Calculations on an O atom (bonded to 3 Ga; 3.42 Å from the defect) at an O vacancy holding one H (charge -1; as H on metal; the missing O was bonded to 3 Ga; nearest metals Ga at 1.7 Å, Ga at 1.8 Å, Ga at 2.5 Å, Ga at 3.0 Å and Ga at 3.7 Å) in amorphous form of Ga2O3 with LAK on r2SCAN geometries (remark: such values missed their lab check; a learned potential made the glass; metals trap two of the electrons, and in HSE06 such forms are almost never as stable as charge +1) yield a ¹⁷O quadrupole coupling constant (C_Q) of 3.62 MHz.
With LAK on r2SCAN geometries, we obtain for an O atom (bonded to 2 In and 1 Zn; 2.80 Å from the defect) at interstitial H (charge -1; as a hydroxyl; nearest metals Ga at 2.2 Å, Zn at 2.4 Å, In at 2.7 Å, Ga at 2.8 Å and Zn at 2.9 Å) in amorphous InGaZnO4 of low density (5.53 g/cm³) (remark: such values missed their lab check; a learned potential made the glass; metals trap two of the electrons, and in HSE06 such forms are almost never as stable as charge +1; includes a lasting rearrangement of the glass) a ¹⁷O quadrupole coupling constant (C_Q) of 4.03 MHz.
With HSE06 on r2SCAN geometries, we obtain for an O atom (bonded to 1 In, 1 Ga and 1 Zn; 3.93 Å from the defect) at interstitial H (charge +1; as a hydroxyl; nearest metals Zn at 2.5 Å, Ga at 2.5 Å, In at 2.6 Å, Ga at 2.7 Å and In at 2.8 Å) in amorphous oxide with a metal composition of In:Ga:Zn = 2:1:1 (remark: such values missed their lab check; a learned potential made the glass) a ¹⁷O quadrupole coupling constant (C_Q) of 3.78 MHz.
Calculations on an O atom (bonded to 3 In and 1 Zn; 3.76 Å from the defect) at interstitial H (charge -1; as a hydroxyl; nearest metals Zn at 2.4 Å, In at 2.6 Å, In at 2.8 Å, In at 2.9 Å and In at 3.1 Å) in amorphous oxide with a metal composition of In:Ga:Zn = 5:1:6 with LAK on r2SCAN geometries (remark: such values missed their lab check; a learned potential made the glass; metals trap two of the electrons, and in HSE06 such forms are almost never as stable as charge +1; includes a lasting rearrangement of the glass) yield a ¹⁷O quadrupole coupling constant (C_Q) of 2.61 MHz.